| formula | symmetry | method | real part of the dielectric function at 633 nm | imaginary permittivity ε″ at 633 nm |
|---|---|---|---|---|
| Y2BiTeO8 | Cmmm | DFT (r2SCAN) | 3.6 | 0.77 |
| Au3Bi | Pmmn | DFT (r2SCAN) | -7.0 | 21 |
| BaRh2In2 | P4/nmm | DFT (r2SCAN) | -5.4 | 18 |
| La4CoAu2 | C2/m | DFT (r2SCAN) | -5.6 | 17 |
| Y6Ni2Pd | Immm | DFT (r2SCAN) | -3.2 | 21 |
| MgNi2Ga2 | P4/mbm | DFT (r2SCAN) | -6.3 | 24 |
| CaIrGe2 | Cmcm | DFT (r2SCAN) | -4.0 | 12 |
| CuZnTe2 | R3m | r2SCAN+rVV10 | 0.76 | 0.84 |
| BaPdGe3 | I4mm | DFT (r2SCAN) | 2.2 | 15 |
| TaMo2 | P-3m1 | DFT (r2SCAN) | -1.8 | 23 |
| Sr2Ga3Ge | Fmmm | DFT (r2SCAN) | 13 | 19 |
| CdMo6Se8 | R-3 | DFT (r2SCAN) | 16 | 12 |